First-principles data

formula & space group & system & method & A_iso(¹³C) [MHz] & dipolar part of the ¹³C hyperfine interaction, (A∥ − A_iso)/2 [MHz] & ∫(ρ↑ − ρ↓) dV over the atom's Voronoi cell [electrons] & atomic s spin population ρs (PAW sphere) [electrons] & local p-channel spin population (PAW-sphere projection) [electrons] \\
\hline
4H-SiC & P63mc & Zn on Si's site, 4H polytype, charge 0, spin 1, on the hexagonal site of Si, about Cs symmetry, nucleus: C with 3 Si at 1.84 to 1.87 Å and 1 Zn at 2.08 Å, 3.36 Å from the atom with the most spin, mean of 2 alike & HSE06 hybrid DFT & 19.6 & 17.4 & 0.378 & 0.013 & 0.209 \\